Calculated properties

## La3IrBr3 [I4_132, cubic]
r2SCAN+rVV10 results
shear modulus: 8.1 GPa
Young's modulus: 22.5 GPa
Poisson ratio: 0.39
density: 6.33 g/cm³
hydrostatic bulk modulus: 32.6 GPa
universal anisotropy index: 1.4

## Na3Mn3GeO8 [C2/m, monoclinic]
r2SCAN+U results
nearest neighbours (Ge–O): 1.88 Å
nearest neighbours (Mn–O): 1.92 Å
nearest neighbours (Na–O): 2.36 Å

## C6H10O [P2_12_12_1, orthorhombic]
HSE06 results
computed least direct gap: 5.47 eV
computed band gap with spin-orbit coupling: 5.40 eV

## Sr2LaGa4 [Immm, orthorhombic]
r2SCAN results
volume: 28 Å³ per atom